The reaction Si-O + H2O → Si-OH + H-O of one molecule with one Si-O bond in organosilicate glass (SiCOH) with two methyl groups to three Si (modelled as Si27C18O45H54) (at one 1.64 Å bond picked for a low product, with the attacked Si bonded to 3 O and 1 C, and the leaving O to 2 Si at an angle of 140° to the bond, at the transition state) was studied in r²SCAN+rVV10 (remark: the glass is a bond-switching model), where its imaginary frequency (rest of the glass fixed) equals 453 cm-1, its d(Si–O) between the attacked and leaving atoms equals 1.90 angstrom, its d(Si–O) between the attacked atom and the O from the molecule equals 1.86 angstrom, its distance d(O–H) between the molecule's O and the H being transferred equals 1.34 angstrom and its distance between the leaving-group oxygen and the transferring hydrogen equals 1.09 angstrom.
The reaction Si-C + HF → Si-F + H-C of one molecule with one Si-C bond in hydrogenated amorphous silicon carbide (SiC:H) with 42% H (modelled as Si40C44H60) (at one 1.9 Å bond picked for a low transition state, with the attacked Si bonded to 4 C, and the leaving C to 4 Si at angles of 86°, 121° and 122° to the bond, at the transition state) was studied in r²SCAN+rVV10 (remark: the glass is a bond-switching model), where its imaginary frequency (rest of the glass fixed) equals 222 cm-1, its d(Si–C) between the attacked and leaving atoms equals 2.10 angstrom, its d(Si–F) between the attacked atom and the F from the molecule equals 2.11 angstrom, its distance d(F–H) between the molecule's F and the H being transferred equals 1.35 angstrom and its distance between the leaving-group carbon and the transferring hydrogen equals 1.20 angstrom.